Computed values

Crystal  Symmetry  Case  experimental value  Functional  Calculated lowest direct bandgap [eV]
AlBN2  R3m  -0.5% uniaxial strain along [0001]  -  DFT-PBEsol  3.836
Li4H3O3I  P21/m  constrained to the Li4H3O3Br lattice  -  HSE06@PBE  5.870
double perovskite Cs2CuBiCl6  -  at 8 GPa  -  DFT-HSE06  3.253
GeSi2  P3m1  -  -  DFT-PBEsol  0.521
Ca2Mg4SbBi3  P3m1  -  -  DFT (LDA)  0.744
KBiTi2O6  P4/mmm  constrained to the KBiZr2O6 lattice  unstrained K0.5Bi0.5TiO3 (alloy, P4mm): optical gap 3.01 eV (ceramic, direct, UV-visible)  HSE03  2.879
La3ScO6  Pm  on the lattice of La3YO6  -  DFT-HSE06  5.175
SnSiGeO6  P1  ε_biax = +2.4% in the (010) plane, all other strains zero  -  DFT-PBEsol  3.010